Computed values

PBEsol+DMFT predicts that TiAu2Zn (P4/mmm, #123) (keeping the ScAu2Zn lattice) has a highest long-lived on-site d-electron moment in the paramagnetic (PM) phase of 0.653 μ_B, a maximum equal-time d-shell moment of 1.753 μ_B and a quasiparticle mass enhancement of 1.551.

r2SCAN meta-GGA predicts that ordered AlP0.5As0.5 (C2/m, #12) (keeping the Ga2PAs lattice) has a calculated lowest direct band-gap energy E_dir of 0.788 eV.